| Compound | Space group | Theory | Incompressibility [GPa] |
|---|---|---|---|
| HfSiC2 | P63mc | SevenNet-0 (machine-learned potential) | 193 |
| Ni4GeSi3 | R3 | PET-OMat-S (machine-learned potential) | 163 |